Computed values

| Crystal | System | Functional | Result |
|---|---|---|---|
| the intermediate in the aqueous cleavage of the Si-O bond of Si(OSiH3)2(CH3)-OSiH3 (a cluster model of a low-k organosilicate) by NH2OH (by its O) | 3 further explicit waters, etchant at 1 mol/L, associative path; at this point: adduct | ωB97M-V/SMD//B3LYP-D4 | Si-O Wiberg bond order (bond to the leaving group) 0.65; IAO partial charge of the central Si 1.75 e; q_IAO(leaving O) -0.99 e |
| first transition state in the aqueous cleavage of the Si-O bond of Si(OH)F2-OSiH3 (a cluster model of SiO2) by acetic acid | 3 further explicit waters, etchant at 1 mol/L, associative path; at this point: Si-O forms | ωB97M-V/SMD//B3LYP-D4 | Si-O Wiberg bond order (bond to the leaving group) 0.73; IAO partial charge of the central Si 2.00 e; q_IAO(leaving O) -1.02 e; Wiberg bond index of the forming Si–O bond 0.25 |
| second transition state in the aqueous cleavage of the Si-O bond of Si(CH3)(OH)2-OSiH3 (a cluster model of a low-k organosilicate) by HF | 3 further explicit waters, etchant at 1 mol/L, associative path; at this point: H transfer | ωB97M-V/SMD//B3LYP-D4 | Si-O Wiberg bond order (bond to the leaving group) 0.39; IAO partial charge of the central Si 1.82 e; q_IAO(leaving O) -0.90 e |
| first transition state in the aqueous cleavage of the Si-O bond of Si(CH3)3-OSi(OH)3 (a cluster model of a silylated oxide or low-k film) by F⁻ with NH4⁺ | 3 further explicit waters, etchant at 1 mol/L, its parts already together, associative path; at this point: Si-F forms | ωB97M-V/SMD//B3LYP-D4 | Si-O Wiberg bond order (bond to the leaving group) 0.52; IAO partial charge of the central Si 1.54 e; q_IAO(leaving O) -1.02 e; Wiberg bond index of the forming Si–F bond 0.21 |
| second transition state in the aqueous cleavage of the Si-O bond of Si(NHSiH3)(OSiH3)(OH)-OSiH3 (a cluster model of silicon oxynitride) by water | 3 further explicit waters, in pure water, associative path; at this point: H transfer | ωB97M-V/SMD//B3LYP-D4 | Si-O Wiberg bond order (bond to the leaving group) 0.52; IAO partial charge of the central Si 1.82 e; q_IAO(leaving O) -1.01 e |
| second intermediate in the aqueous cleavage of the Si-O bond of SiH2(SiH3)-OH (a cluster model of silicon) by HF | 3 further explicit waters, etchant at 1 mol/L, associative path; at this point: adduct | ωB97M-V/SMD//B3LYP-D4 | Si-O Wiberg bond order (bond to the leaving group) 0.24; IAO partial charge of the central Si 0.90 e; q_IAO(leaving O) -0.75 e; Wiberg bond order of the new Si–F bond 0.50 |
| second transition state for Si–O bond cleavage in Si(OH)3-OSi(OH)F2 (SiO2 cluster model) by HF in aqueous solution | 3 further explicit waters, etchant at 1 mol/L, associative path; at this point: Si-O breaks and H transfer | ωB97M-V/SMD//B3LYP-D4 | Si-O Wiberg bond order (bond to the leaving group) 0.24; IAO partial charge of the central Si 1.96 e; q_IAO(leaving O) -0.89 e |
| second transition state in the aqueous cleavage of the Si-O bond of Si(OH)-O at a bridgehead of the cage Si(OSiH2O)3SiH (a cluster model of SiO2) by F⁻ | 3 further explicit waters, etchant at 1 mol/L, associative path; at this point: Si-O breaks | ωB97M-V/SMD//B3LYP-D4 | Si-O Wiberg bond order (bond to the leaving group) 0.21; IAO partial charge of the central Si 1.94 e; q_IAO(leaving O) -1.03 e |
| TS1 structure for attack of HF on Si(OSiH3)2(OH)-OH (a molecular model of SiO2) leading to Si–O cleavage in water | 3 further explicit waters, etchant at 1 mol/L, associative path; at this point: Si-F forms and H transfer | ωB97M-V/SMD//B3LYP-D4 | Si-O Wiberg bond order (bond to the leaving group) 0.69; IAO partial charge of the central Si 1.90 e; q_IAO(leaving O) -0.88 e; Wiberg bond index of the forming Si–F bond 0.25 |
| the third transition state in the aqueous cleavage of the Si-O bond of SiF3-OB(OH)2 (a cluster model of borosilicate glass) by acid hydrolysis with H3O⁺ | 3 further explicit waters, etchant at 1 mol/L, associative path; at this point: H transfer | ωB97M-V/SMD//B3LYP-D4 | Si-O Wiberg bond order (bond to the leaving group) 0.42; IAO partial charge of the central Si 1.99 e; q_IAO(leaving O) -0.75 e |
| second transition state for Si–O bond cleavage in Si(OSiH3)(OH)2-OSiH3 (SiO2 cluster model) by HF in aqueous solution | 3 further explicit waters, etchant at 1 mol/L, associative path; at this point: H transfer | ωB97M-V/SMD//B3LYP-D4 | Si-O Wiberg bond order (bond to the leaving group) 0.45; IAO partial charge of the central Si 1.91 e; q_IAO(leaving O) -0.92 e |
| the second transition state in the aqueous cleavage of the Si-O bond of Si(CH2Cl)(OH)2-OSiH3 (a cluster model of a low-k film or a silane's monolayer) by acid hydrolysis with H3O⁺ | 3 further explicit waters, etchant at 1 mol/L, associative path; at this point: Si-O breaks and H transfer | ωB97M-V/SMD//B3LYP-D4 | Si-O Wiberg bond order (bond to the leaving group) 0.33; IAO partial charge of the central Si 1.80 e; q_IAO(leaving O) -0.84 e |
| initial intermediate in aqueous-phase Si–O bond breaking by H3PO4 in the Si(OH)2F–OSi(OH)3 cluster model of SiO2 | 3 further explicit waters, etchant at 1 mol/L, associative path; at this point: adduct | ωB97M-V/SMD//B3LYP-D4 | Si-O Wiberg bond order (bond to the leaving group) 0.66; IAO partial charge of the central Si 1.93 e; q_IAO(leaving O) -1.02 e |
| second transition state in the aqueous cleavage of the Si-O bond of Si(SiH3)3-OH (a cluster model of silicon) by HF | 3 further explicit waters, etchant at 1 mol/L, associative path; at this point: Si-O breaks and 2 H transfers | ωB97M-V/SMD//B3LYP-D4 | Si-O Wiberg bond order (bond to the leaving group) 0.43; IAO partial charge of the central Si 0.60 e; q_IAO(leaving O) -0.85 e |
| aqueous Si(OH)3-OB(OH)2 | before any attack on the bond shown by the dash | ωB97M-V/SMD//B3LYP-D4 | Si-O Wiberg bond order (bond to the leaving group) 0.67; IAO partial charge of the central Si 1.98 e; q_IAO(leaving O) -0.89 e; highest occupied molecular orbital (HOMO) energy -11.565 eV; orbital energy of the possibly diffuse LUMO 0.490 eV |
| third intermediate in the aqueous cleavage of the Si-O bond of Si(OH)F2-OSiH3 (a cluster model of SiO2) by water (helped by HF) | 3 further explicit waters, etchant at 1 mol/L, associative path; at this point: adduct | ωB97M-V/SMD//B3LYP-D4 | Si-O Wiberg bond order (bond to the leaving group) 0.38; IAO partial charge of the central Si 1.98 e; q_IAO(leaving O) -0.86 e |